Within harmonic transition-state theory on RPBE//rev-vdW-DF2, the reaction Rh(CH2CHCH)* → Rh* + CH2CHCH* on Rh(100) is found to have a decadic logarithm of the forward rate coefficient in s⁻¹ at 200 °C of 8.9, a decadic logarithm of the forward rate coefficient in s⁻¹ at 300 °C of 9.6, a decadic logarithm of the forward rate coefficient in s⁻¹ at 400 °C of 10.1 and a log10 of the reverse rate constant in s⁻¹ at 300 °C, per site at unit coverages of 9.9.

the surface reaction Al(C2H5)I2* → Al(C2H5)I* + I* over θ-CuAl2(101) (Al/Cu termination) was studied in harmonic transition-state theory on optB88-vdW//rev-vdW-DF2 (remark: the same calculation in rev-vdW-DF2 missed its lab check on barriers), where its decadic logarithm of the forward rate coefficient in s⁻¹ at 200 °C equals 12.2, its decadic logarithm of the forward rate coefficient in s⁻¹ at 300 °C equals 12.2, its decadic logarithm of the forward rate coefficient in s⁻¹ at 400 °C equals 12.2, its log10 of the reverse rate constant in s⁻¹ at 300 °C, per site at unit coverages equals 11.9 and its log₁₀ of the surface reaction probability per collision from the gas phase at 300 °C equals 0.0.

Within harmonic transition-state theory on optB88-vdW//rev-vdW-DF2, the surface reaction CC(O)CC(O)O_ads → OC(O)CCO_ads + C_ads over Ir(100) (remark: the same calculation in rev-vdW-DF2 missed its lab check on barriers) is found to have a decadic logarithm of the forward rate coefficient in s⁻¹ at 200 °C of 3.7, a decadic logarithm of the forward rate coefficient in s⁻¹ at 300 °C of 5.5, a decadic logarithm of the forward rate coefficient in s⁻¹ at 400 °C of 6.7 and a log10 of the reverse rate constant in s⁻¹ at 300 °C, per site at unit coverages of 2.4.

the reaction SiH2SiH2* → 2 SiH2* on Si-terminated Mo3Si(110) precovered with 5.9 O per nm² (1.35 nm² cell) was studied in harmonic transition-state theory on r²SCAN+rVV10//rev-vdW-DF2 (remark: the same calculation in rev-vdW-DF2 missed its lab check on clean surfaces' barriers; an adsorbate has partly split; the saddle has no imaginary mode on a rigid slab; the layer rearranges into a higher form than its reference, and a lower one may exist), where its decadic logarithm of the forward rate coefficient in s⁻¹ at 200 °C equals 8.3, its decadic logarithm of the forward rate coefficient in s⁻¹ at 300 °C equals 9.1 and its decadic logarithm of the forward rate coefficient in s⁻¹ at 400 °C equals 9.6.

Within harmonic transition-state theory on RPBE//rev-vdW-DF2, (CH3)3CNH2(a) → CH3C(CH2)(CH3)NH2(a) + H(a) on Ru(0001) precovered with 1.3 2,3-dimethylbutadiene/nm² (1.59 nm² cell, dmbd: 2,3-dimethylbutadiene) (remark: may be too fast, as any rise to the separated fragments isn't counted) is found to have a decadic logarithm of the forward rate coefficient in s⁻¹ at 200 °C of 3.9, a decadic logarithm of the forward rate coefficient in s⁻¹ at 300 °C of 5.4 and a decadic logarithm of the forward rate coefficient in s⁻¹ at 400 °C of 6.5.

Within harmonic transition-state theory on RPBE//rev-vdW-DF2, the F-transfer step from adsorbed AlF2 to the Pt(111) surface, AlF2* → AlF* + F* is found to have a decadic logarithm of the forward rate coefficient in s⁻¹ at 200 °C of -6.6, a decadic logarithm of the forward rate coefficient in s⁻¹ at 300 °C of -3.3, a decadic logarithm of the forward rate coefficient in s⁻¹ at 400 °C of -1.0 and a log10 of the reverse rate constant in s⁻¹ at 300 °C, per site at unit coverages of 10.1.

I2* → 2 I* on Ni/Si-terminated NiSi(111) with 13.0 O atoms per nm² preadsorbed (slab cell with a surface area of 1.16 nm²) was studied in harmonic transition-state theory on optB88-vdW//rev-vdW-DF2 (remark: the same calculation in rev-vdW-DF2 missed its lab check on clean surfaces' barriers; the surface itself rearranges; the layer rearranges into a lower form than its reference; an adsorbed state may be short-lived; the layer has a lower arrangement that the search missed; counts from the reactant's rearranged layer; the top may be too high, as its layer is in a higher form than the reactant's; may include a further rebuilding of the surface; only an estimate, as no saddle converged), where its decadic logarithm of the forward rate coefficient in s⁻¹ at 200 °C equals 8.3, its decadic logarithm of the forward rate coefficient in s⁻¹ at 300 °C equals 9.0 and its decadic logarithm of the forward rate coefficient in s⁻¹ at 400 °C equals 9.5.

MoO2F2* → MoOF2* + O* on Mo(110) precovered with 23.2 B/nm² (slab cell with a surface area of 1.12 nm²) was studied in harmonic transition-state theory on r²SCAN+rVV10//rev-vdW-DF2 (remark: the same calculation in rev-vdW-DF2 missed its lab check on clean surfaces' barriers; may be too fast, as any rise to the separated fragments isn't counted), where its decadic logarithm of the forward rate coefficient in s⁻¹ at 200 °C equals 4.7, its decadic logarithm of the forward rate coefficient in s⁻¹ at 300 °C equals 6.1, its decadic logarithm of the forward rate coefficient in s⁻¹ at 400 °C equals 7.1 and its log₁₀ of the surface reaction probability per collision from the gas phase at 300 °C equals 0.0.